Computed values

1. ScZrPd2 [Fm-3m]: r²SCAN 3d-projected electron count per Sc site in the occupied bands 1.7, occupied Sc 3d band center relative to the Fermi level -2.53 eV, 4d-projected electron count per Zr site in the occupied bands 3.0, occupied Zr 4d band center relative to the Fermi level -2.50 eV, 4d-projected electron count per Pd site in the occupied bands 9.2, occupied Pd 4d band center relative to the Fermi level -3.84 eV
2. KLiTiO3 [Cmcm]: r²SCAN 3p-projected electron count per K site in the occupied bands 6.0, VBM-referenced center of mass of the occupied K 3p partial DOS -11.64 eV, 3d-projected electron count per Ti site in the occupied bands 2.1, VBM-referenced center of mass of the occupied Ti 3d partial DOS -2.41 eV, 2p-projected electron count per O site in the occupied bands 5.0, VBM-referenced center of mass of the occupied O 2p partial DOS -1.64 eV
3. Pd8GeAs2 [C2/m]: r²SCAN 4s-projected electron count per As site in the occupied bands 1.6, occupied As 4s band center relative to the Fermi level -12.18 eV, 4p-projected electron count per As site in the occupied bands 3.4, occupied As 4p band center relative to the Fermi level -5.04 eV
4. Ta2CoRhSn2 [Pm]: r²SCAN 5s-projected electron count per Sn site in the occupied bands 1.3, VBM-referenced center of mass of the occupied Sn 5s partial DOS -7.84 eV, 5p-projected electron count per Sn site in the occupied bands 3.0, VBM-referenced center of mass of the occupied Sn 5p partial DOS -2.84 eV
5. Ca3Pt5Al6 [Pmmn]: r²SCAN 5d-projected electron count per Pt site in the occupied bands 9.2, occupied Pt 5d band center relative to the Fermi level -3.80 eV, 3p-projected electron count per Al site in the occupied bands 2.3, occupied Al 3p band center relative to the Fermi level -3.46 eV
6. Ti17O24N6 [C2]: r²SCAN+U 3d-projected electron count per Ti site in the occupied bands 2.0, VBM-referenced center of mass of the occupied Ti 3d partial DOS -5.35 eV, 2p-projected electron count per O site in the occupied bands 4.9, VBM-referenced center of mass of the occupied O 2p partial DOS -5.27 eV, 2p-projected electron count per N site in the occupied bands 4.2, VBM-referenced center of mass of the occupied N 2p partial DOS -3.92 eV
7. Pt2CuGe [Fmmm]: r²SCAN 5d-projected electron count per Pt site in the occupied bands 9.0, occupied Pt 5d band center relative to the Fermi level -3.93 eV, 3d-projected electron count per Cu site in the occupied bands 9.7, occupied Cu 3d band center relative to the Fermi level -3.07 eV, 4s-projected electron count per Ge site in the occupied bands 1.5, occupied Ge 4s band center relative to the Fermi level -9.86 eV
8. Ba4Al3Ge [Pmm2]: r²SCAN 5p-projected electron count per Ba site in the occupied bands 6.0, occupied Ba 5p band center relative to the Fermi level -14.13 eV, 3p-projected electron count per Al site in the occupied bands 2.8, occupied Al 3p band center relative to the Fermi level -1.50 eV, 4s-projected electron count per Ge site in the occupied bands 1.6, occupied Ge 4s band center relative to the Fermi level -7.89 eV